Computed values

Crystal; Space group; Case; Functional; Remark; Highest zone-center phonon [cm-1]
monoclinic BaSrMgGa₂Bi₄; Cm; -; SevenNet-l3i5 (machine-learned potential); without LO-TO splitting; 173
tetragonal Co₄Rh₅Zn; P4/mmm; -; MACE-MPA-0 (machine-learned potential); without LO-TO splitting; 229
rhombohedral In₅P₄Sb; R3m; -; PET-OMat-S (machine-learned potential); without LO-TO splitting; 308
trigonal Zn₂SeTe; P3m1; -; Stillinger-Weber (force field); without LO-TO splitting; 319
IrCr2SbO8; Cmmm; -; MACE-MPA-0 (machine-learned potential); without LO-TO splitting; 725
C4Cl3CoO4Sn; R3; -; HSE06+D3; without LO-TO splitting; 2226
monoclinic PbSi₄C₅; Cm; -; GFN1-xTB (tight binding); without LO-TO splitting; 838
tetragonal Mg₃W₂N₆; I4/mmm; -; PET-MAD-S 1.6 (machine-learned potential); without LO-TO splitting; 1069
rhombohedral RuCo₂Ni₂Al₅; R3m; -; PET-OMat-S (machine-learned potential); without LO-TO splitting; 350
orthorhombic InAl₄AsSb₄; Imm2; -; PET-OMAD-S (machine-learned potential); without LO-TO splitting; 334
rock-salt SnP; Fm-3m; -; PBEsol; without LO-TO splitting; 138
C5H3ClN2O2; P1; at 8 GPa; rVV10; without LO-TO splitting; 3209